First-principles data

When CoF₆Li₂Na [R3] is calculated with PBEsol+U, the largest local spin magnetic moment μ_spin is 3.220 Bohr magnetons. Experiment gives undoped Ca2SnO4 (Pbam) a band gap of 5.05 eV. We ran HSE06 on Y substituting for Ca in Ca2SnO4 [Pbam] (1 in 8) and found that its computed largest gap near EF is 3.973 eV and its computed energy separation between the highest filled and lowest empty states is 0.000 eV. When the point defect In_Hg in HgMgSeTe [R3m] (1 in 7) is calculated with MS2 (remark: doubtful: it includes the strain energy of another functional's geometry), the substitutional energy is -0.26 eV. When the point defect V_Cl[0] (site 1 of 3) in a sheet of AgCl₃Co (20-atom cell) is calculated with PBEsol (remark: not the ground state), the total magnetization of the cell is 11 Bohr magnetons and the largest local spin magnetic moment μ_spin is 2.364 Bohr magnetons. When Gd₃O₃Sb [C2/m] is calculated with HSE06 (remark: not the ground state), the largest local spin magnetic moment μ_spin is 6.933 Bohr magnetons. When a neutral O interstitial in Ti6Bi2N [P-3m1] (27-atom cell, from the pure elements) is calculated with LDA (remark: doubtful: it includes the strain energy of another functional's geometry), the E_f is -5.02 eV. When CaGeMg [P4/nmm] is calculated with r²SCAN+rVV10 (remark: doubtful), the electron band mass is 0.45 mₑ. We ran HSE06 on the point defect Oᵢ[0] in disodium hexafluorozirconate (Na₂ZrF₆) [P-31m] (27-atom cell, from the pure elements) (remark: doubtful: it includes the strain energy of another functional's geometry) and found that its E_f is 2.96 eV.